Computed values

Calculations on Ta3Ga2N [P4132] with r²SCAN+rVV10 yield a theoretical density of 13.71 g/cm^3, a decomposition energy (negative if stable) of 48 meV per atom, a crystal binding energy relative to isolated atoms of 6.64 eV per atom and a density of states at the Fermi level of 0.26 per eV per atom.